DFT results

## nitrogen on the oxygen site near the interface of a-SiO2 on a-InGaZnO4, at a depth of 6.5 Å in amorphous InGaZnO4 from interface 1, with 1 Ga, 1 In and 1 Zn nearest neighbors
TASK results
remark: one site in one model; a metastable level in HSE06; the glass itself may hold the carrier; includes a wider rearrangement of the stack; its depth differs with its charge; the same calculation in HSE06 missed its lab check
(+2/+1) charge transition level above the VBM of amorphous InGaZnO4: 1.54 eV
(+1/0) charge transition level above the VBM of amorphous InGaZnO4: 0.87 eV